Calculated properties

r2SCAN gives triclinic Ta<sub>4</sub>Ru<sub>5</sub> (No. 2) (no spin) an average volume per atom of 15.5 A^3/atom.
r2SCAN predicts that LaYCrO6 (P1) has a net magnetic moment μ of 0.00 μ_B/atom.
r²SCAN+rVV10 predicts that monoclinic RuPd<sub>3</sub>P<sub>5</sub> (No. 14) has a crystallographic density D<sub>x</sub> of 6.82 g/cc, a signed distance to the hull of all other phases (positive above) of 68 meV per atom, an atomisation energy per atom of 4.70 eV atom⁻¹ and a N(E<sub>F</sub>) of 0.18 per eV per atom.
r²SCAN+rVV10 gives trigonal ScInSe<sub>3</sub> (No. 164) an average volume per atom of 27.1 A^3/atom.